Computed values

Within PET-OMat-S (machine-learned potential), GeVCSn (P-4m2) is found to have a G_H of 17.57 GPa, a VRH Young's modulus of 48.93 GPa, an elastic modulus C11 of 102.9 GPa, an elastic modulus C12 of 43.20 GPa, an elastic modulus C13 of 81.67 GPa and an elastic modulus C33 of 115.0 GPa. Ge2SbAlTe5 (P3m1) (-2% isotropic strain within the (0001) plane) was studied in DFT-LDA, where its strain energy equals 6.741 meV/atom and its average in-plane stress (tensile positive) equals -2.032 GPa. Within DFT (PBEsol), Fe (elemental iron) (Fm-3m) (remark: doubtful) is found to have a lattice parameter along the a axis of 3.420 angstrom, a mass per unit volume of 9.277 g/cm3 and a mean nearest-neighbour distance of 2.418 angstrom. In the lab, it shows a = 3.6 Å (γ (fcc)). In the lab, Fe (Im-3m) shows a density of 7.86 g/cm³ (pure). Within DFT (PBEsol), Be3Sn (P-6m2) is found to have a mass per unit volume of 4.297 g/cm3, a mean nearest-neighbour distance of 2.392 angstrom, a lattice parameter along the a axis of 2.942 angstrom, a c of 7.515 angstrom and an average nearest-neighbor distance at the 12-coordinate Sn site of 2.902 angstrom.